Calculated properties

Sc2SbAsO6 [#160] by r2SCAN+D3(BJ) => mean atomic volume 14.5 Å³/atom
Pd3AgCu2 [P-3m1], +2.4% shear strain between [11-20] and [0001] by PBEsol => lowest ω_opt(Γ) (< 0 if imaginary) 47.98 cm^-1
intermetallic Sr2NiCu [#38] by MACE-MPA-0 (machine-learned potential) => mean atomic volume 27.6 Å³/atom
ordered Sn0.625Si0.375 [#215] by HSE06 => computed bandgap energy 0.41 eV
intermetallic MgYAu2Hg2 [#164] by AM05 => E_form -0.48 eV/atom
titanium copper boride (TiCuB) [#63], -1.5% (001) biaxial strain by r²SCAN => lowest ω_opt(Γ) (< 0 if imaginary) 190.1 cm^-1
InAl5As3Sb3 [P3m1] by HSE06 => computed bandgap energy 1.06 eV
silver germanide (Ag8Ge) [#139] by PBEsol => Debye temperature from elastic wave velocities 223.7 K
Au2HgSnSSe3 [#8], in the Ag2HgSnSSe3 lattice by PBEsol (remark: doubtful) => average distance from each atom to its closest neighbor 2.491 angstrom
intermetallic Ni2Ag3 [#166] by PET-OMat-S (machine-learned potential) => Hill shear modulus 41.72 GPa, isotropic Young's modulus in the Voigt–Reuss–Hill (VRH) scheme 112.4 GPa, second-order elastic constant C11 195.9 GPa, second-order elastic constant C12 94.47 GPa, second-order elastic constant C13 79.23 GPa, second-order elastic constant C33 202.9 GPa
VFeCoGa [F-43m], +1.6% biaxial strain in the (001) plane, other dimensions held by r²SCAN (remark: doubtful) => lowest ω_opt(Γ) (< 0 if imaginary) 197.8 cm^-1
IrGe [Pnma], on the lattice of IrSi by r²SCAN => average distance from each atom to its closest neighbor 2.438 angstrom, avg. NN distance at the Ge site (8 neighbors) 2.542 angstrom